Calculated properties

1. the reaction HCOOH* → CHOH* + O* on Ir(211) precovered with 12.8 F per nm², 1.09 nm² cell: rev-vdW-DF2 (remark: the layer rearranges into a higher form than its reference, and a lower one may exist; the barrier may be too low, as DFT didn't follow the whole path) O-C distance in the transition state (breaking bond) 2.03 Å, magnitude of the transition state's imaginary frequency (rigid slab) 112 cm-1, net Bader charge on the adsorbate in the transition state -0.17 e, zero-point correction to the forward barrier -0.04 eV
2. decomposition of surface-bound HCOOH to surface-bound CHOH and O on Mo(321) with 2.7 coadsorbed CH2CHCH2 per nm², cell cross-section 1.11 nm^2: rev-vdW-DF2 O-C distance in the transition state (breaking bond) 1.79 Å, magnitude of the transition state's imaginary frequency (rigid slab) 485 cm-1, net Bader charge on the adsorbate in the transition state -1.24 e, zero-point correction to the forward barrier -0.03 eV